Computed values

TiMoAl$_{6}$ (111) (P4/mmm, No. 123); r2SCAN meta-GGA; work function: 4.26 eV
AlGeO3 (P-31m); HSE06 hybrid DFT; computed band gap: 5.04 eV
AgCuPO$_{4}$ (P$\bar{1}$, No. 2); r²SCAN+rVV10; density: 5.12 g/cm³; cohesive energy: 4.67 eV/atom
CuCdO$_{2}$ (C2/m, No. 12); r²SCANh; formation energy: -0.98 eV/atom